Simulation summary

PET-OMAD, anharmonic (SCPH), on a structure that the potential relaxed and DFT didn't gives MgS (space group F-43m) (temperature: 300) a lowest static phonon frequency in the supercell at 300 K (SCPH, machine-learned potential) of 45 1/cm, a static-limit frequency of the lowest-lying mode that doubles the unit cell, from SCPH at 300 K with a machine-learned force field of 77 1/cm, a static frequency of the lowest-lying zone-centre optic mode, provided it is polar, at 300 K by SCPH with a machine-learning interatomic potential of 317 1/cm, an anharmonicity score σ^A with quantum zero-point fluctuations at 300 K from SCPH using an MLIP of 0.24, a vibrational free energy F_vib at T = 300 K (SCPH, ML potential) of 5.9 meV per atom and an onset temperature of phonon stability (SCPH, ML potential) of 0.0 K. PET-MAD, anharmonic (SCPH), on a structure that the potential relaxed and DFT didn't gives BaSn3O4 (space group P-62c) (temperature: 300) a lowest static phonon frequency in the supercell at 300 K (SCPH, machine-learned potential) of 30 1/cm, a static-limit frequency of the lowest-lying mode that doubles the unit cell, from SCPH at 300 K with a machine-learned force field of 30 1/cm, a static frequency of the lowest-lying zone-centre optic mode, provided it is polar, at 300 K by SCPH with a machine-learning interatomic potential of 61 1/cm, an anharmonicity score σ^A with quantum zero-point fluctuations at 300 K from SCPH using an MLIP of 0.24, a vibrational free energy F_vib at T = 300 K (SCPH, ML potential) of 1.4 meV per atom and an onset temperature of phonon stability (SCPH, ML potential) of 0.0 K.